Calculated properties

HSE06-D3(BJ)//r2SCAN+rVV10 with a ωB97M-V cluster correction gives the etch step F2(g) → 2 F (together on the site's own Sn), with the surface's Si-Sn parted, and Si-F formed, and Sn-F parted (the first reaction of F2 near the Sn-Si dimer bond of (*Si)2(*SiF)SnF; Sn in place of the reacting Si atom) on (2×1) Si(100) with one fluorine atom chemisorbed on each atom of the surface dimers (1.18 nm² surface cell) (remark: not checked against measurements) an adsorption energy of the pre-reaction complex (negative if exothermic) of -0.03 eV and a ΔE_rxn from isolated reactants to product of -6.40 eV.
rev-vdW-DF2//r2SCAN+rVV10 predicts that the reaction O-H* + Mn(EtCp)2 → O-Mn(EtCp)* + EtCpH (first ligand exchange) on hydroxylated monoclinic HfO2(-111) surface with terminal and bridging OH densities of 2.3 and 2.3 nm⁻², respectively (1.31 nm² surface cell) (remark: not checked against measurements; a bond of the adsorbed molecule has already changed; the gas's spin state is unsure) has a precursor-state adsorption energy before reaction (negative = bound) of -1.20 eV.
HSE06-D3(BJ)//r2SCAN+rVV10 with a CCSD(T) cluster correction gives the reaction O-B(OiPr)2* + H2O → O-B(OH)(OiPr)* + iPrOH (co-reactant's ligand exchange; following O-H* + B(OiPr)3 → O-B(OiPr)2* + iPrOH; the grafted B is bonded to one O of the surface) on α-cristobalite SiO2(101) with a single-silanol surface concentration of 4.9 × 10¹⁴ cm⁻² (1.63 nm² supercell) (remark: not checked against measurements) an energy of adsorption of the unreacted species (exothermic taken as negative) of -0.60 eV, a ΔE_rxn (separated reactants → separated products) of 0.55 eV, an energy of reaction with all products still adsorbed, relative to the isolated reactants of -0.33 eV and a gaseous product desorption energy of 0.89 eV.
RPBE//r2SCAN+rVV10 predicts that the etch step Br2(g) → Br (on a further Ge) + Br (on the site's own Ge), with the surface's Ge-Ge and Ge-Ge parted, and Ge-H formed (the first reaction of Br2 near the Ge-Ge chain bond of (*Ge)(*GeH)2GeH) on Ge(110), with one H on each top Ge atom (1.36 nm² cell) (remark: not checked against measurements) has an adsorption energy of the pre-reaction complex (negative if exothermic) of -0.05 eV and a ΔE_rxn from isolated reactants to product of -0.34 eV.
ωB97M-V//r2SCAN+rVV10 gives the reaction Ga(CH3)3(g) → Ga(CH3)2* + CH3* (dissociative adsorption; Ga(CH3)2 goes to the As atom and CH3 to the Ga atom) at two bonded surface atoms (bare Ga and bare As) on +3.0% biaxially strained clean GaAs(110) (1.44 nm² surface cell) (remark: not checked against measurements) a precursor-state adsorption energy before reaction (negative = bound) of -0.95 eV and an energy of reaction, from isolated reactants to product of -1.53 eV.
ωB97M-V//r2SCAN+rVV10 predicts that the reaction O-SnCl3* + H2O → O-SnCl2(OH)* + HCl (co-reactant's ligand exchange; following O-H* + SnCl4 → O-SnCl3* + HCl; the grafted Sn is bonded to one O and one OH of the surface) on hydroxylated In2O3 (bixbyite) (111), 3.4 bridging OH/nm^2 (1.78 nm² surface cell) (remark: not checked against measurements) has a precursor-state adsorption energy before reaction (negative = bound) of -1.06 eV, a ΔE_rxn from the separated reactants to the separated products of 0.56 eV, an E(adsorbed products) − E(separated reactants), before desorption of 0.20 eV and a product desorption energy of 0.36 eV.
HSE06-D3(BJ)//r2SCAN+rVV10 predicts that the etch step (*N)3SiF + HCl(g) → (*N)2SiClF + *NH (HCl breaking the Si-N back bond) on a-Si3N4 surface model with 4.3 NH2 sites and 4.3 NH sites per nm² (Si site with initial bond lengths Si-F 1.60 Å and Si-N 1.73, 1.76, 1.78 Å, breaking the 1.73 Å bond, 1.16 nm² cell) (remark: not checked against measurements; a proton is already shared or passed in the adsorbed state; one patch of a glass that a learned potential made; one site of one small amorphous model; the surface is metastable, as it has a lower form) has an adsorption energy of the pre-reaction complex (negative if exothermic) of -1.14 eV.